DFT results

Compound & Space group & Case & Functional & Remark & Net spin moment of the cell [μB] & Largest spin moment on one atom [μB] \\
\hline
Hf4ZrS2Se8 & P3m1 & neutral Se vacancy (site 6 of 8), 45-atom cell & r2SCAN+D3(BJ)-ATM & doubtful & 0.201 & 0.025 \\